Calculated properties

We ran Hartree-Fock on P replacing Te (site 1 of 2) in BaIn2Te4 [No. 66] (1 of 16 replaced) and found that its net spin moment of the cell is 1 μB and its largest spin moment on one atom is 0.596 μB.
When the neutral P self-interstitial in Na3Ca3AlP4 [No. 186] (cell size N_atoms = 44) is calculated with r2SCAN+rVV10, the net spin moment of the cell is 1 μB and the largest spin moment on one atom is 0.256 μB.